Simulation summary

Zr3Ge3N8 (space group C2), (100) biaxial strain, ε = +0.5% by DFT-r2SCAN -> electron effective mass 0.69 m_0